According to r²SCAN, the (031) facet of CsHg₂Se₄Tl in I222, No. 23 has a surface formation energy of 0.18 J/m^2. At the r²SCAN level, the (011) surface of MnFeB in C2/m shows a surface formation energy of 2.44 J/m^2. According to r²SCAN, the (011) surface of Sn2MoO6 in P21/c has a surface formation energy of 0.54 J/m^2. At the r²SCAN level, the (100) facet of Cu₃Pd₄ in C2/m, No. 12 shows a surface formation energy of 1.66 J/m^2. According to r²SCAN, the (010) facet of Ag₂CoCuO₄ in P2/m, No. 10 has a surface formation energy of 1.27 J/m^2. At the r2SCAN+rVV10 level, the (310) surface of Rh2Pt7 in C2/m shows a surface formation energy of 2.17 J/m^2. According to r²SCAN, the (001) facet of α-strontium metatantalate (remark: perhaps lowered by a distortion) has a surface formation energy of 0.98 J/m^2. At the r²SCAN level, the (112̄1) facet of Au₇Ba₂In₁₂ in P6̄, No. 174 shows a surface formation energy of 0.60 J/m^2. According to r²SCAN, the (001) facet of Bi₂MgO₄ in C2/m, No. 12 has a surface formation energy of 0.25 J/m^2. At the r²SCAN level, the (010) surface of Ta2Ni9Cu in C2/m (no spin) shows a surface formation energy of 2.55 J/m^2. According to r²SCAN, the (101̄2) facet of Ba₃CrSe₅ in P6₃/mcm, No. 193 has a surface formation energy of 0.51 J/m^2. According to r²SCAN, the (112̄0) facet of MgSeTeZn in R3m, No. 160 has a surface formation energy of 0.42 J/m^2.